formula; case; functional; remark; Fermi contact hyperfine coupling a_iso of ¹⁷O [MHz]; ¹⁷O dipolar hyperfine coupling T (A∥ = a_iso + 2T) [MHz]
monoclinic HfO2; Li-In pair (Li_i–In_Hf), charge +1, spin 1/2, about C1 symmetry, nucleus: O with 2 Hf at 2.07 to 2.11 Å, 1 In at 2.28 Å and 1 O at 2.33 Å, 2.33 Å from the atom with the most spin; r2SCAN on HSE06 geometries; in a test radical the isotropic part was over 25% off the all-electron value; -66.6; -64.1